Calculated properties

cassiterite (tin dioxide), Pnnm starting model by BLYP → ΔE relative to the rutile structure 0.000 meV atom⁻¹
beta-cristobalite silica in I-42d by LDA → ΔE relative to the rutile structure 6.52 meV atom⁻¹